Calculations on Cs3RbCu2P2 [Pm] with r²SCAN yield an electron effective mass of 0.41 m_e.
With WC, we obtain for tetragonal Mg2SeTe [#123] an electron effective mass of 0.24 m_e.
With BEEF-vdW, we obtain for orthorhombic Na2HgBrCl3 [#38] an electron effective mass of 0.49 m_e.
With LDA, we obtain for monoclinic RbKAs2F8 [#5] an electron effective mass of 1.79 m_e.
With r²SCAN, we obtain for Sn2TaNbO7 [Cm] an electron effective mass of 1.18 m_e.
With r²SCAN, we obtain for cubic V4Co4SiGe3 [#215] an electron effective mass of 0.43 m_e.
Calculations on AlVO4 [F-43m] with PBEsol yield an electron effective mass of 3.26 m_e.
With r²SCAN, we obtain for trigonal CsZnInF6 [#149] an electron effective mass of 0.61 m_e.
Calculations on MgAl2SeS2Te [P1] with mBJ yield an electron effective mass of 0.42 m_e.
With LMBJ, we obtain for BeCdGe2P4 [I-4] an electron effective mass of 0.32 m_e.
With PBEsol+D3(BJ), we obtain for tetragonal SnGe2SiSe8 [#81] an electron effective mass of 0.75 m_e.
Calculations on LiInSnTe3Se [P1] with r²SCAN yield an electron effective mass of 0.52 m_e.